Calculated properties

optB88-vdW on rev-vdW-DF2 geometries run on clean Au(111), ordered monolayer of the phosphonic acid C12H11O3P (R-PO(OH)2 → RPO3H* + ½ H2, R = biphenyl-4-yl), packing density 4.58 molecules/nm², 2 per supercell (remark: not checked against measurements; without the herringbone reconstruction) finished: reaction energy per molecule (from the uncoated surface and the gas, negative if favourable) = -1.48 eV
BEEF-vdW on rev-vdW-DF2 geometries run on 4H-SiC(0001), with one OH on each top Si atom, ordered monolayer of the aminosilane C16H21NSi (O-H* + R-SiMe2(NMe2) → O-SiMe2R* + HNMe2, R = biphenyl-4-yl), packing density 2.04 molecules/nm², 1 per supercell (remark: not checked against measurements; on the hexagonally stacked one of this polytype's two terraces; the reference surface relaxed to a lower form) finished: reaction energy per molecule (from the uncoated surface and the gas, negative if favourable) = -0.43 eV